Calculated properties

[HSE12] CaYPt4In2 in P-6m2, (11-20) surface, 4.5 Å film: work function = 3.84 eV
[rVV10] Sn2RhCa, (001)-oriented slab, about 15 Å thick, with In for the outermost Sn: work function = 4.15 eV
[HSE06 hybrid DFT] AuRh4Ti3 (10-10) in R-3m, 5.0 Å film: work function = 4.11 eV
[GGA-PBEsol] ScCaSe2 (11-20) in R-3m, 5.9 Å film: work function = 2.84 eV
[r2SCAN meta-GGA] Au8Ge (110) in I4/mmm, 18.5 Å film: work function = 4.92 eV
[HSEsol] TiW3 in Immm, (010) surface, 4.4 Å film: work function = 4.78 eV
[r2SCAN meta-GGA] CrB-type TaB (100), 6.5 Å film: work function = 4.32 eV [observed: TaB (Cmcm): work function = 2.9 eV]
[r2SCAN meta-GGA] NbTaN2 (11-20) in P-6m2, 8.8 Å film: work function = 4.39 eV